gaseous InH2(OiPr), name: dihydrido(isopropoxo)indium | binary-encounter-Bethe (BEB) theory on G0W0 levels//ωB97X-D3(BJ) (remark: not checked against measurements) | electron collisional ionisation rate coefficient in a Maxwellian plasma with kT_e = 2 eV: 3.5e-16 m³/s | electron collisional ionisation rate coefficient in a Maxwellian plasma with kT_e = 3 eV: 3e-15 m³/s | electron collisional ionisation rate coefficient in a Maxwellian plasma with kT_e = 5 eV: 2e-14 m³/s | electron collisional ionisation rate coefficient in a Maxwellian plasma with kT_e = 10 eV: 1.1e-13 m³/s
gaseous HfCpCl, name: chloro(cyclopentadienyl)hafnium | binary-encounter-Bethe (BEB) theory on G0W0 levels//ωB97X-D3(BJ) (remark: not checked against measurements; a ground state's spin is unsure; spin-contaminated) | electron collisional ionisation rate coefficient in a Maxwellian plasma with kT_e = 2 eV: 2.1e-15 m³/s | electron collisional ionisation rate coefficient in a Maxwellian plasma with kT_e = 3 eV: 1e-14 m³/s | electron collisional ionisation rate coefficient in a Maxwellian plasma with kT_e = 5 eV: 4.5e-14 m³/s | electron collisional ionisation rate coefficient in a Maxwellian plasma with kT_e = 10 eV: 1.8e-13 m³/s
gaseous SnCl2(C2H4), name: dichloro(ethylene)tin | binary-encounter-Bethe (BEB) theory on G0W0 levels//ωB97X-D3(BJ) (remark: not checked against measurements) | electron collisional ionisation rate coefficient in a Maxwellian plasma with kT_e = 2 eV: 5.3e-16 m³/s | electron collisional ionisation rate coefficient in a Maxwellian plasma with kT_e = 3 eV: 4.3e-15 m³/s | electron collisional ionisation rate coefficient in a Maxwellian plasma with kT_e = 5 eV: 2.7e-14 m³/s | electron collisional ionisation rate coefficient in a Maxwellian plasma with kT_e = 10 eV: 1.3e-13 m³/s
gaseous Ir(thd)(CO), name: carbonyl(2,2,6,6-tetramethyl-3,5-heptanedionato)iridium | binary-encounter-Bethe (BEB) theory on G0W0 levels//ωB97X-D3(BJ) (remark: not checked against measurements) | electron collisional ionisation rate coefficient in a Maxwellian plasma with kT_e = 2 eV: 1.8e-15 m³/s | electron collisional ionisation rate coefficient in a Maxwellian plasma with kT_e = 3 eV: 1.1e-14 m³/s | electron collisional ionisation rate coefficient in a Maxwellian plasma with kT_e = 5 eV: 6.4e-14 m³/s | electron collisional ionisation rate coefficient in a Maxwellian plasma with kT_e = 10 eV: 3.1e-13 m³/s
gaseous Co(acac)(C4H6), name: (acetylacetonato)(butadiene)cobalt | binary-encounter-Bethe (BEB) theory on G0W0 levels//ωB97X-D3(BJ) (remark: not checked against measurements; spin-contaminated) | electron collisional ionisation rate coefficient in a Maxwellian plasma with kT_e = 2 eV: 1.1e-15 m³/s | electron collisional ionisation rate coefficient in a Maxwellian plasma with kT_e = 3 eV: 7.3e-15 m³/s | electron collisional ionisation rate coefficient in a Maxwellian plasma with kT_e = 5 eV: 4.2e-14 m³/s | electron collisional ionisation rate coefficient in a Maxwellian plasma with kT_e = 10 eV: 2.1e-13 m³/s
gaseous VCl4, name: vanadium tetrachloride | binary-encounter-Bethe (BEB) theory on Hartree-Fock orbitals with an ωB97M-V threshold (remark: not checked against measurements; its ionization threshold is unsure) | electron collisional ionisation rate coefficient in a Maxwellian plasma with kT_e = 2 eV: 1.7e-16 m³/s | electron collisional ionisation rate coefficient in a Maxwellian plasma with kT_e = 3 eV: 1.9e-15 m³/s | electron collisional ionisation rate coefficient in a Maxwellian plasma with kT_e = 5 eV: 1.5e-14 m³/s | electron collisional ionisation rate coefficient in a Maxwellian plasma with kT_e = 10 eV: 9.1e-14 m³/s
gaseous ZrF4(thf), name: tetrafluoro(tetrahydrofuran)zirconium | binary-encounter-Bethe (BEB) theory on G0W0 levels//ωB97X-D3(BJ) (remark: not checked against measurements) | electron collisional ionisation rate coefficient in a Maxwellian plasma with kT_e = 2 eV: 1.2e-16 m³/s | electron collisional ionisation rate coefficient in a Maxwellian plasma with kT_e = 3 eV: 1.6e-15 m³/s | electron collisional ionisation rate coefficient in a Maxwellian plasma with kT_e = 5 eV: 1.5e-14 m³/s | electron collisional ionisation rate coefficient in a Maxwellian plasma with kT_e = 10 eV: 1e-13 m³/s
gaseous TeH(NEt2), name: (diethylamido)hydridotellurium | binary-encounter-Bethe (BEB) theory on Hartree-Fock orbitals with an ωB97M-V threshold (remark: not checked against measurements) | electron collisional ionisation rate coefficient in a Maxwellian plasma with kT_e = 2 eV: 8.4e-16 m³/s | electron collisional ionisation rate coefficient in a Maxwellian plasma with kT_e = 3 eV: 5.3e-15 m³/s | electron collisional ionisation rate coefficient in a Maxwellian plasma with kT_e = 5 eV: 2.9e-14 m³/s | electron collisional ionisation rate coefficient in a Maxwellian plasma with kT_e = 10 eV: 1.4e-13 m³/s
gaseous C2F3I, name: trifluoroiodoethylene | binary-encounter-Bethe (BEB) theory on G0W0 levels//ωB97X-D3(BJ) (remark: not checked against measurements) | electron collisional ionisation rate coefficient in a Maxwellian plasma with kT_e = 2 eV: 2.8e-16 m³/s | electron collisional ionisation rate coefficient in a Maxwellian plasma with kT_e = 3 eV: 2.2e-15 m³/s | electron collisional ionisation rate coefficient in a Maxwellian plasma with kT_e = 5 eV: 1.4e-14 m³/s | electron collisional ionisation rate coefficient in a Maxwellian plasma with kT_e = 10 eV: 7.2e-14 m³/s
gaseous RuF2, name: ruthenium difluoride | binary-encounter-Bethe (BEB) theory on G0W0 levels//ωB97X-D3(BJ) (remark: not checked against measurements) | electron collisional ionisation rate coefficient in a Maxwellian plasma with kT_e = 2 eV: 1.1e-16 m³/s | electron collisional ionisation rate coefficient in a Maxwellian plasma with kT_e = 3 eV: 1.1e-15 m³/s | electron collisional ionisation rate coefficient in a Maxwellian plasma with kT_e = 5 eV: 7.9e-15 m³/s | electron collisional ionisation rate coefficient in a Maxwellian plasma with kT_e = 10 eV: 4.5e-14 m³/s
gaseous Bi(SiH3)3, name: tris(silyl)bismuth | binary-encounter-Bethe (BEB) theory on G0W0 levels//ωB97X-D3(BJ) (remark: not checked against measurements) | electron collisional ionisation rate coefficient in a Maxwellian plasma with kT_e = 2 eV: 9.8e-16 m³/s | electron collisional ionisation rate coefficient in a Maxwellian plasma with kT_e = 3 eV: 7e-15 m³/s | electron collisional ionisation rate coefficient in a Maxwellian plasma with kT_e = 5 eV: 3.9e-14 m³/s | electron collisional ionisation rate coefficient in a Maxwellian plasma with kT_e = 10 eV: 1.8e-13 m³/s
gaseous HfI3, name: hafnium triiodide | binary-encounter-Bethe (BEB) theory on G0W0 levels//ωB97X-D3(BJ) (remark: not checked against measurements) | electron collisional ionisation rate coefficient in a Maxwellian plasma with kT_e = 2 eV: 1.3e-15 m³/s | electron collisional ionisation rate coefficient in a Maxwellian plasma with kT_e = 3 eV: 8.8e-15 m³/s | electron collisional ionisation rate coefficient in a Maxwellian plasma with kT_e = 5 eV: 4.8e-14 m³/s | electron collisional ionisation rate coefficient in a Maxwellian plasma with kT_e = 10 eV: 2e-13 m³/s